Simulation summary

1. Hg2SeTe (space group Pmmm): revTPSS DOS near EF (about ±0.4 eV) 0.454 states/eV per atom
2. Co₄GeSi₃ (space group R3, #146), +1.5% uniaxial strain along [0001]: LDA strain energy per atom 2.234 meV atom⁻¹, σ (uniaxial, tension positive) 4.450 GPa
3. MnPd₂Li (space group Fm3̄m, #225): GGA-PBEsol ΔEf -0.28 eV/atom
4. MoS₂ (molybdenum disulphide), atomically thin sheet: GFN1-xTB (tight binding) calculated electronic band gap 0.00 eV
5. SrPbAsI (space group Pmm2): GLLB-SC (remark: doubtful) average electron effective mass 0.82 m_e
6. GeSi₂N₄ (space group P2₁/m, #11), +2% biaxial strain in the (001) plane: HSE06@PBE calculated electronic band gap 4.68 eV
7. Lu₂Pd₂Cd (space group P4/mbm, #127): r²SCAN cell volume per atom 20.9 A^3/atom
8. Ti₃MoSi₃Ge (space group Pm, #6): GGA-PBEsol DOS near EF (about ±0.2 eV) 0.631 states/eV per atom
9. FeMo₂ (space group P3̄m1, #164), P-3m1 order with 67% unlike pairs: r2SCAN+rVV10 net spin moment 0.76 μB per atom
10. Li2AgSn (space group F-43m): GGA-PBEsol DOS near EF (about ±0.2 eV) 0.260 states/eV per atom, avg. Fermi velocity vF 10.22 10⁵ m/s, orientationally averaged unscreened plasma frequency 6.593 eV, (ρλ)_avg over directions 11.92 10⁻¹⁶ Ω m²
11. SiO₂ (silica) (space group Fd3̄m, #227), +1.2% uniaxial strain along [001]: HSE06@PBE calculated electronic band gap 7.20 eV; vs observed: unstrained SiO2 (phase not stated): band gap = 9.0 eV (300 K)
12. RbAgI2 (space group P-3m1): GGA-PBE average electron effective mass 0.25 m_e
13. L10 FeNi (space group P4/mmm), -2% uniaxial strain along [110]: GGA-PBE DOS near EF (about ±0.2 eV) 0.617 states/eV per atom, avg. Fermi velocity vF 4.604 10⁵ m/s, spin polarization near the Fermi level -26.55 %, largest local magnetic moment (spin contribution) 2.542 μB, strain energy per atom 1.578 meV atom⁻¹, σ (uniaxial, tension positive) -2.241 GPa; vs observed: unstrained Fe0.5Ni0.5 (alloy, Fm-3m): ordered moment = 2.6 μB (for Fe, neutron diffraction and magnetometry)
14. In₄Te₂SeS (space group P3m1, #156): LDA (remark: doubtful) Hill-averaged shear modulus GH 14.39 GPa, VRH Young's modulus 37.19 GPa, C11 64.72 GPa, C12 22.96 GPa, C13 18.03 GPa, C33 35.07 GPa
15. YScAlN₃ (space group P3m1, #156): LDA compression modulus 215 GPa
16. VS₂ (vanadium disulfide), atomically thin sheet: GGA-PBE electron affinity 5.88 eV
17. rutile (titanium dioxide), +0.5% biaxial strain in the (001) plane: AM05 calculated electronic band gap 1.82 eV; vs observed: unstrained TiO2 (rutile, P42/mnm): band gap = 3.0 eV
18. HfZrSe4 (space group I-4m2): GGA-PBE cell volume per atom 27.1 A^3/atom
19. AlGa₂N₃ (space group P3m1, #156): PET-OMat-S (machine-learned potential) Hill-averaged shear modulus GH 112.9 GPa, VRH Young's modulus 278.8 GPa, C11 354.9 GPa, C12 100.9 GPa, C13 70.13 GPa, C33 385.3 GPa
20. BiSb (space group P63/mmc): MS2 DOS near EF (about ±0.2 eV) 0.454 states/eV per atom, avg. Fermi velocity vF 7.604 10⁵ m/s, ΔE (vs. P2/m phase) 63.50 meV atom⁻¹
21. WCo₃GeSi₃ (space group R3, #146): r²SCAN calculated electronic band gap 0.00 eV
22. Sr₂Hg₄TlIn (space group R3̄m, #166): GGA-PBE ΔEf -0.39 eV/atom
23. GaBP₂ (space group R3m, #160), +1.6% biaxial strain in the (0001) plane: PBEsol+D3(BJ) calculated lowest direct bandgap 1.037 eV
24. NaLi₅As₂ (space group P3m1, #156): PET-OMat-S+D3(BJ) (machine-learned potential) frequency of the lowest Γ-point optical mode (negative values denote imaginary frequencies) 81.18 1/cm